compound  case  method  remark  activation energy with respect to the adsorbed reactant [eV]  TS energy vs. separated reactants [eV]  reverse barrier height with respect to the products in their adsorbed state [eV]  energetic span of the reaction path, desorption included (largest rise from any state to a later one) [eV]
α-cristobalite SiO2(101) terminated by 4.9 non-geminal single silanol groups per nm²  reaction O-BCl2* + H2O + H2O → O-BCl(OH)* + HCl + H2O (co-reactant's ligand exchange; following O-H* + BCl3 → O-BCl2* + HCl; the grafted B is bonded to one O of the surface), surface supercell of 1.63 nm²  ωB97M-V//r2SCAN+rVV10  r2SCAN+rVV10 missed its lab check on barriers  0.33  -1.26  0.12  1.08